Compound & Space group & Theory & Result \\
\hline
LaMg$_2$Si$_2$ & P4/mmm, #123 & PBEsol & phonon-limited electrical resistivity at 300 K in the lowest-resistivity direction 15.51 μΩ·cm; ratio of the largest to the smallest principal resistivity 2.08; ρ$_{ph}$(77 K) from Ziman's resistivity formula 2.44 μΩ·cm; temperature coefficient of the phonon-limited resistivity at 300 K 0.38 % per K; electron momentum relaxation time at 300 K (Drude model) 17.5 fs; plasma frequency (PBEsol) 3.86 eV \\
LaNiAs & P-6m2 & r²SCAN & phonon-limited electrical resistivity at 300 K in the lowest-resistivity direction 49.35 μΩ·cm; ratio of the largest to the smallest principal resistivity 1.90; phonon contribution to the resistivity at 77 K (Ziman formula, r2SCAN meta-GGA) 10.45 μΩ·cm; r2SCAN relative temperature coefficient of the electron-phonon resistivity, d(ln ρ)/dT, at 300 K 0.35 % per K; Drude mean free time of electrons at 300 K from the r2SCAN functional 15.3 fs; r2SCAN plasma frequency 2.34 eV \\
SrZn$_5$ & P6/mmm, #191 & PBEsol & phonon-limited electrical resistivity at 300 K in the lowest-resistivity direction 11.23 μΩ·cm; ratio of the largest to the smallest principal resistivity 1.55; ρ$_{ph}$(77 K) from Ziman's resistivity formula 2.80 μΩ·cm; temperature coefficient of the phonon-limited resistivity at 300 K 0.35 % per K; electron momentum relaxation time at 300 K (Drude model) 9.3 fs; plasma frequency (PBEsol) 5.99 eV \\
SrPdGe$_2$ & Cmcm, #63 & r²SCAN & phonon-limited electrical resistivity at 300 K in the lowest-resistivity direction 21.56 μΩ·cm; ratio of the largest to the smallest principal resistivity 3.37; phonon contribution to the resistivity at 77 K (Ziman formula, r2SCAN meta-GGA) 6.49 μΩ·cm; r2SCAN relative temperature coefficient of the electron-phonon resistivity, d(ln ρ)/dT, at 300 K 0.347 % per K; Drude mean free time of electrons at 300 K from the r2SCAN functional 6.2 fs; r2SCAN plasma frequency 4.91 eV \\
rock-salt ScS & Fm-3m & PBEsol & phonon-limited electrical resistivity at 300 K in the lowest-resistivity direction 25.60 μΩ·cm; ratio of the largest to the smallest principal resistivity 1.00; ρ$_{ph}$(77 K) from Ziman's resistivity formula 3.96 μΩ·cm; temperature coefficient of the phonon-limited resistivity at 300 K 0.36 % per K; electron momentum relaxation time at 300 K (Drude model) 4.1 fs; plasma frequency (PBEsol) 6.81 eV \\
LiPd$_5$P & P4/mmm, #123 & PBEsol & phonon-limited electrical resistivity at 300 K in the lowest-resistivity direction 12.27 μΩ·cm; ratio of the largest to the smallest principal resistivity 1.37; ρ$_{ph}$(77 K) from Ziman's resistivity formula 2.66 μΩ·cm; temperature coefficient of the phonon-limited resistivity at 300 K 0.36 % per K; electron momentum relaxation time at 300 K (Drude model) 16.5 fs; plasma frequency (PBEsol) 4.45 eV \\
Zr$_2$SiSb$_3$ & P$\bar{4}$m2, #115 & PBEsol & phonon-limited electrical resistivity at 300 K in the lowest-resistivity direction 19.58 μΩ·cm; ratio of the largest to the smallest principal resistivity 4.99; ρ$_{ph}$(77 K) from Ziman's resistivity formula 4.05 μΩ·cm; temperature coefficient of the phonon-limited resistivity at 300 K 0.37 % per K; electron momentum relaxation time at 300 K (Drude model) 16.3 fs; plasma frequency (PBEsol) 3.35 eV \\
ReB2-type tungsten diboride & P6$_3$/mmc, #194 & PBEsol & phonon-limited electrical resistivity at 300 K in the lowest-resistivity direction 6.02 μΩ·cm; ratio of the largest to the smallest principal resistivity 2.49; ρ$_{ph}$(77 K) from Ziman's resistivity formula 0.94 μΩ·cm; temperature coefficient of the phonon-limited resistivity at 300 K 0.47 % per K; electron momentum relaxation time at 300 K (Drude model) 41.9 fs; plasma frequency (PBEsol) 3.41 eV \\
Li$_3$Cu$_2$P$_2$ & R$\bar{3}$m, #166 & PBEsol & phonon-limited electrical resistivity at 300 K in the lowest-resistivity direction 23.03 μΩ·cm; ratio of the largest to the smallest principal resistivity 2.67; ρ$_{ph}$(77 K) from Ziman's resistivity formula 5.27 μΩ·cm; temperature coefficient of the phonon-limited resistivity at 300 K 0.37 % per K; electron momentum relaxation time at 300 K (Drude model) 10.2 fs; plasma frequency (PBEsol) 4.05 eV \\
La$_2$GeSiTe & R3m, #160 & PBEsol & phonon-limited electrical resistivity at 300 K in the lowest-resistivity direction 33.14 μΩ·cm; ratio of the largest to the smallest principal resistivity 8.28; ρ$_{ph}$(77 K) from Ziman's resistivity formula 7.67 μΩ·cm; temperature coefficient of the phonon-limited resistivity at 300 K 0.36 % per K; electron momentum relaxation time at 300 K (Drude model) 7.2 fs; plasma frequency (PBEsol) 3.81 eV \\
TaMo & P4/nmm, #129 & PBEsol & phonon-limited electrical resistivity at 300 K in the lowest-resistivity direction 4.97 μΩ·cm; ratio of the largest to the smallest principal resistivity 1.15; 300 K nanowire resistivity for a square cross section 8 nm on a side 14.4 μΩ·cm \\
KPt$_2$ & Fd$\bar{3}$m, #227 & PBEsol & phonon-limited electrical resistivity at 300 K in the lowest-resistivity direction 12.87 μΩ·cm; ratio of the largest to the smallest principal resistivity 1.00; ρ$_{ph}$(77 K) from Ziman's resistivity formula 2.57 μΩ·cm; temperature coefficient of the phonon-limited resistivity at 300 K 0.35 % per K; electron momentum relaxation time at 300 K (Drude model) 15.5 fs; plasma frequency (PBEsol) 4.95 eV \\
YbRhIn$_5$ & P4/mmm, #123 & PBEsol & phonon-limited electrical resistivity at 300 K in the lowest-resistivity direction 11.44 μΩ·cm; ratio of the largest to the smallest principal resistivity 1.36; ρ$_{ph}$(77 K) from Ziman's resistivity formula 2.53 μΩ·cm; temperature coefficient of the phonon-limited resistivity at 300 K 0.35 % per K; electron momentum relaxation time at 300 K (Drude model) 19.5 fs; plasma frequency (PBEsol) 4.47 eV \\
CaNiZnGe$_2$ & I$\bar{4}$m2, #119 & PBEsol & phonon-limited electrical resistivity at 300 K in the lowest-resistivity direction 14.28 μΩ·cm; ratio of the largest to the smallest principal resistivity 1.31; ρ$_{ph}$(77 K) from Ziman's resistivity formula 2.95 μΩ·cm; temperature coefficient of the phonon-limited resistivity at 300 K 0.36 % per K; electron momentum relaxation time at 300 K (Drude model) 11.8 fs; plasma frequency (PBEsol) 4.95 eV \\
C14 Laves phase YbCd$_2$ & - & r²SCAN & phonon-limited electrical resistivity at 300 K in the lowest-resistivity direction 16.83 μΩ·cm; ratio of the largest to the smallest principal resistivity 1.13; phonon contribution to the resistivity at 77 K (Ziman formula, r2SCAN meta-GGA) 3.81 μΩ·cm; r2SCAN relative temperature coefficient of the electron-phonon resistivity, d(ln ρ)/dT, at 300 K 0.342 % per K; Drude mean free time of electrons at 300 K from the r2SCAN functional 19.3 fs; r2SCAN plasma frequency 3.80 eV \\
CaLaSi2H2 & Amm2 & PBEsol & phonon-limited electrical resistivity at 300 K in the lowest-resistivity direction 18.58 μΩ·cm; ratio of the largest to the smallest principal resistivity 3.66; ρ$_{ph}$(77 K) from Ziman's resistivity formula 3.98 μΩ·cm; temperature coefficient of the phonon-limited resistivity at 300 K 0.419 % per K; electron momentum relaxation time at 300 K (Drude model) 12.4 fs; plasma frequency (PBEsol) 3.41 eV \\